DFT-LDA predicts that CsPbBr2Cl [P4/mmm] has a directional harmonic mean hole mass ⟨1/m_h*⟩⁻¹ of 0.118 m_e, a G_Hill of 9.75 GPa, an isotropic Young's modulus in the Voigt–Reuss–Hill (VRH) scheme of 26.10 GPa, a highest Γ-point phonon frequency of the simulation cell of 152.6 cm^-1, a ν_VRH of 0.338 and a polycrystalline P-wave velocity of 2.882 km s⁻¹.